TM predicts that W<sub>3</sub>ZrS<sub>7</sub>Te (P3m1) (under 1 GPa) has a theoretical E<sub>g</sub> of 0.0 eV.

WC gives Ba<sub>2</sub>CdH<sub>6</sub> (I4/mmm) a theoretical E<sub>g</sub> of 1.1 eV.

HSE06+D3(BJ) gives 1T-HfTe<sub>2</sub> ([11-20] axis strained uniaxially by -0.8%) a theoretical E<sub>g</sub> of 0.0 eV.

DFT (LDA) gives Ca6As3P (Cm) a theoretical E<sub>g</sub> of 1.1 eV.

DFT-PBEsol gives YScN<sub>2</sub> (C2) (+2% equibiaxial strain in (010)) a theoretical E<sub>g</sub> of 0.0 eV.

r2SCAN0 predicts that AgLiCdSiS<sub>4</sub> (I-4) has a theoretical E<sub>g</sub> of 3.9 eV.

hybrid DFT (HSE06) predicts that Cs<sub>2</sub>SnF<sub>6</sub> (Fm-3m) has a theoretical E<sub>g</sub> of 8.2 eV.

hybrid DFT (HSE06) gives SrLa2Te2F4 (I4/mmm) (+2% uniaxial strain along [001], other dimensions held) a theoretical E<sub>g</sub> of 1.4 eV.